Calculated properties

| formula | system | method | remark | log₁₀ K_bind (25 °C) |
|---|---|---|---|---|
| the aqueous equilibrium [Cu(H2O)4]⁺ + C2O4²⁻ ⇌ [Cu(C2O4)(H2O)]⁻ + 3 H2O | ligand, in any protonation state: oxalate | r2SCAN-D4/SMD//B3LYP-D4 with 12 explicit outer waters | the same calculation in ωB97M-V/SMD missed its lab check; the method's mean absolute error on like measurements is 1.9 log units | 3.8 |
| [ZnF(H2O)5]⁺(aq) + F⁻(aq) ⇌ [ZnF2(H2O)4](aq) + H2O | - | r2SCAN-D4/SMD//B3LYP-D4 with 12 explicit outer waters | the same calculation in ωB97M-V/SMD missed its lab check; the method's mean absolute error on like measurements is 1.9 log units | -0.1 |